When Cu on Ti's site in amorphous TiSi (mean over sites) is calculated with r2SCAN (remark: not checked against measurements; a learned potential made the glass; other atoms move most in some hops; sites were chosen for an easy hop of the host's atom), the vacancy-mediated migration barrier into an adjacent Ti vacancy is 0.16 eV.

When substitutional Sn on the Ti site in amorphous Ti42Si8N50 (unweighted average over sites) is calculated with RPBE on r²SCAN geometries (remark: not checked against measurements; a learned potential made the glass; sites were chosen for an easy hop of the host's atom), the vacancy-mediated migration barrier into an adjacent Ti vacancy is 0.49 eV.

We ran RPBE on r²SCAN geometries on substitutional Y on the Ti site in amorphous Ti42C17N41 (unweighted average over sites) (remark: not checked against measurements; a learned potential made the glass; some hops end in hardly any well; sites were chosen for an easy hop of the host's atom) and found that its vacancy-mediated migration barrier into an adjacent Ti vacancy is 0.61 eV.

When substitutional Mg on the Ti site in amorphous Ti42Si8N50 (unweighted average over sites) is calculated with r2SCAN (remark: not checked against measurements; a learned potential made the glass; some hops don't start from their lowest state; sites were chosen for an easy hop of the host's atom), the vacancy-mediated migration barrier into an adjacent Ti vacancy is 0.55 eV.

We ran RPBE on r²SCAN geometries on Mo on Ti's site in amorphous Ti38B25N37 (mean over sites) (remark: not checked against measurements; a learned potential made the glass; the electronic state varies in some hops; sites were chosen for an easy hop of the host's atom) and found that its vacancy-mediated migration barrier into an adjacent Ti vacancy is 1.72 eV and its ΔQ relative to Ti self-diffusion (ΔE_m − E_b, vacancy mechanism, E_b > 0 for attraction) is 0.75 eV.

We ran r2SCAN on substitutional Si on the Ti site in amorphous Ti42Si8N50 (unweighted average over sites) (remark: not checked against measurements; a learned potential made the glass; sites were chosen for an easy hop of the host's atom) and found that its vacancy-mediated migration barrier into an adjacent Ti vacancy is 1.25 eV.

We ran RPBE on r²SCAN geometries on substitutional Pd on the Ti site in amorphous Ti42C17N41 (unweighted average over sites) (remark: not checked against measurements; a learned potential made the glass; some hops end in hardly any well; sites were chosen for an easy hop of the host's atom) and found that its vacancy-mediated migration barrier into an adjacent Ti vacancy is 0.47 eV.

We ran PBEsol on r²SCAN geometries on substitutional B on the Ti site in amorphous TiN (unweighted average over sites) (remark: not checked against measurements; a learned potential made the glass; sites were chosen for an easy hop of the host's atom) and found that its vacancy-mediated migration barrier into an adjacent Ti vacancy is 0.92 eV.

We ran PBEsol on r²SCAN geometries on substitutional Ir on the Ti site in amorphous Ti35Al15N50 (unweighted average over sites) (remark: not checked against measurements; a learned potential made the glass; some hops don't start from their lowest state; sites were chosen for an easy hop of the host's atom) and found that its vacancy-mediated migration barrier into an adjacent Ti vacancy is 0.49 eV.

When substitutional Cu on the Ti site in amorphous Ti42Si8N50 (unweighted average over sites) is calculated with r2SCAN (remark: not checked against measurements; a learned potential made the glass; other atoms move most in some hops; some hops end in hardly any well; sites were chosen for an easy hop of the host's atom), the vacancy-mediated migration barrier into an adjacent Ti vacancy is 0.43 eV.

When substitutional Cu on the Ti site in amorphous TiB2 (unweighted average over sites) is calculated with r2SCAN (remark: not checked against measurements; a learned potential made the glass; sites were chosen for an easy hop of the host's atom), the vacancy-mediated migration barrier into an adjacent Ti vacancy is 0.48 eV.